DFT results

In the lab, Al2Au (Fm-3m) shows a formation enthalpy of -30.2 kcal/mol (298 K). We ran DFT (r2SCAN) on Al2Au in I4/mcm (remark: doubtful: it includes the strain energy of another functional's geometry) and found that its energy of formation is -0.2 eV/atom.
We ran PW91 on Ge5Sn in No. 155 and found that its energy of formation is 0.3 eV/atom.
When InGaAlN3 in No. 36 is calculated with DFT-PBE (remark: doubtful: it includes the strain energy of another functional's geometry), the energy of formation is -0.5 eV/atom.
When In3GaSb4 in No. 215 is calculated with DFT-PBE, the energy of formation is -0.1 eV/atom.
When CuWS4 in No. 2 is calculated with DFT-PBE, the energy of formation is -0.3 eV/atom.
We ran MACE-MPA-0 (machine-learned potential) on Au2Pd2SnSb in No. 25 (remark: doubtful: it relaxed to a cell whose proportions differ from the given one's by over 8%) and found that its energy of formation is -0.1 eV/atom.
We ran vdW-DF-cx on B4N3As in Amm2 (remark: doubtful: it includes the strain energy of another functional's geometry) and found that its energy of formation is -0.4 eV/atom.
When GaAl4As5 in Cm is calculated with DFT (r2SCAN), the energy of formation is -0.6 eV/atom.